DFT results

MgZnAl$_{2}$GeTe$_{3}$ (No. 25)
functional: HSE06 with spin-orbit coupling where it matters, at 300 K
hole density-of-states effective mass (HSE06): 0.75 m_0

Al3AsTe3 (C2221), carriers: holes
functional: HSE06 with spin-orbit coupling where it matters, at 300 K
hole density-of-states effective mass (HSE06): 0.52 m_0

Al$_{3}$AsS$_{3}$ (No. 25)
functional: HSE06 with spin-orbit coupling where it matters, at 300 K
hole density-of-states effective mass (HSE06): 1.74 m_0

InAlP$_{2}$ (No. 31)
functional: HSE06 with spin-orbit coupling where it matters, at 300 K
hole density-of-states effective mass (HSE06): 1.17 m_0

TmAuS$_{2}$ (No. 166)
functional: HSE06 with spin-orbit coupling where it matters, at 300 K
remark: without spin-orbit coupling
hole density-of-states effective mass (HSE06): 0.89 m_0

Be$_{2}$AlCN (No. 194)
functional: HSE06 with spin-orbit coupling where it matters, at 300 K
hole density-of-states effective mass (HSE06): 0.52 m_0

MgPH (C2), carriers: holes
functional: HSE06 with spin-orbit coupling where it matters, at 300 K
hole density-of-states effective mass (HSE06): 2.65 m_0

Ga$_{3}$AlN$_{4}$ (No. 11), carriers: holes
functional: HSE06 with spin-orbit coupling where it matters, at 300 K
hole density-of-states effective mass (HSE06): 1.72 m_0

MgBe$_{3}$Te$_{4}$ (No. 31), carriers: holes
functional: HSE06 with spin-orbit coupling where it matters, at 300 K
hole density-of-states effective mass (HSE06): 0.46 m_0

Zn$_{4}$Te$_{3}$Se (No. 215)
functional: HSE06 with spin-orbit coupling where it matters, at 300 K
hole density-of-states effective mass (HSE06): 0.77 m_0

Cu$_{4}$ZrTe$_{4}$ (No. 121)
functional: HSE06 with spin-orbit coupling where it matters, at 300 K
hole density-of-states effective mass (HSE06): 0.99 m_0

CaBePH (No. 156)
functional: HSE06 with spin-orbit coupling where it matters, at 300 K
hole density-of-states effective mass (HSE06): 0.45 m_0

In$_{3}$PS$_{3}$ (No. 31)
functional: HSE06 with spin-orbit coupling where it matters, at 300 K
hole density-of-states effective mass (HSE06): 2.51 m_0